Calculated properties

We ran r2SCAN+rVV10 on the etch step (*N)(*O)2SiF + HF(g) + NH3(g) → (*N)(*O)SiF2 + *OH + NH3(g) (HF breaking the Si-O back bond, with NH3 as the proton's relay) on amorphous Si2N2O with 1.7 × 10¹⁴ NH2/cm², 3.4 × 10¹⁴ OH/cm² and 3.4 × 10¹⁴ NH/cm² (Si site, starting neighbours F 1.59 Å, O 1.62 Å, O 1.62 Å, N 1.70 Å, the 1.62 Å bond breaks, 1.18 nm² surface cell) (remark: not checked against measurements; its edge-sharing tetrahedra may be unusually reactive; one patch of a glass that a learned potential made; one site of one small amorphous model; the surface is metastable, as it has a lower form) and found that its reaction energy (from the separated reactants to the separated products) is -0.48 eV, its reaction energy (from the separated reactants to the adsorbed products, before desorption) is -1.36 eV and its desorption energy of the gaseous product is 0.89 eV.
We ran r2SCAN on HSE06 geometries on a Hf-for-Al substitution next to a Hf-for-Al substitution (HfAl–HfAl) in α-aluminum oxide in R-3c (charge 0, spin 1, about Ci symmetry, nucleus: O with 2 Al at 1.77 to 1.86 Å and 2 Hf at 2.07 to 2.11 Å, 2.07 Å from the atom with the most spin, mean of 2 alike) (remark: the ground state is unsure; the sign means little, as η is near 1) and found that its quadrupole coupling eQVzz/h of ¹⁷O is -1.80 MHz.
When Ni(CH3NC(CH3)NCH2)(Me-amd) adsorbed on Al-terminated Ni2Al3(10-11) (Me-amd: N,N'-dimethylacetamidinate) is calculated with RPBE//rev-vdW-DF2 (remark: the same calculation in rev-vdW-DF2 missed its lab check), the formation energy (against Ni(s), CH4(g), NH3(g) and H2(g)) is 8.76 eV.
When HNMe2 adsorbed on AlN(0001), with OH on three in four of the top Al atoms and H2O on the rest (coverage 1.00 per nm², reacted: C2H8N (with H from the surface, unbound)) is calculated with r2SCAN+rVV10 (remark: not checked against measurements; the slab has an unscreened polarization field; the surface is metastable, as it has a lower form; other products may be lower), the reactive adsorption energy from the gas (negative if exothermic) is -1.14 eV.
We ran PBEsol ΔSCF on r2SCAN+rVV10 geometries on a surface Co atom (bonded to 9 Co, and to P of the adsorbate; level with the adsorbate-free surface's top heavy atom; one of 3 alike) beside reacted PCl3 (split into P (on Co) and 3 × Cl (on Co)) on bare Co(0001) (coverage 1.19 per nm²) (remark: its lab check passed, but had no case like this; other products may be lower; about the mean of a spin-split line) and found that its core-level Co 2p3/2 binding-energy shift (relative to the substrate's own line) is -0.08 eV.
We ran transition-state theory on HSE06-D3(BJ)//r2SCAN+rVV10 with a CCSD(T) cluster correction on the reaction O-SiH(NMe2)2* + OH → O-SiH(NMe2)(OH)* + NMe2 (ligand's substitution by a radical; following O-H* + SiH(NMe2)3 → O-SiH(NMe2)2* + HNMe2; the grafted Si is bonded to one O of the surface) on α-cristobalite SiO2(101) with a single-silanol density of 4.9 nm⁻² (1.63 nm² surface cell) (remark: not checked against measurements; a higher saddle may lie on the way; an electron probably moves, or a bond changes, on adsorption; the products lie above the transition state; the surface has already gained unpaired spins) and found that its log10 of the rate constant of crossing the barrier in s⁻¹ (from the adsorbed state, 100 °C) is 10.0, its log10 of the rate constant of crossing the barrier in s⁻¹ (from the adsorbed state, 200 °C) is 10.7, its log10 of the rate constant of crossing the barrier in s⁻¹ (from the adsorbed state, 300 °C) is 11.1 and its log10 of the rate constant of crossing the barrier in s⁻¹ (from the adsorbed state, 400 °C) is 11.5.
When the reaction O(surface) + 1/2 S2(g) → S(surface) + 1/2 O2(g) on initially bare tetragonal SrTiO3(001), SrO-ended, after replacing 5.0 O per nm² by S (surface unit cell of 1.21 nm²) is calculated with r2SCAN+rVV10 (remark: not checked against measurements), the mean reaction energy (from zero up to this coverage) is 0.92 eV.
We ran RPBE + harmonic transition-state theory on rescaled r2SCAN geometries and vibrations on O interstitial migration in tantalum diboride in P6/mmm (1 bar O2 atmosphere, fastest transport direction, lying in the (001) plane, ideal dilute solution assumed, compound formation excluded) (remark: not checked against measurements; the real crystal is probably full of vacancies, unlike this ideal one; a lower path may have been missed) and found that its log10 of the permeability in atoms/(m s) (100 °C) is -19.9, its log10 of the permeability in atoms/(m s) (400 °C) is -3.3 and its log10 of the permeability in atoms/(m s) (800 °C) is 4.4.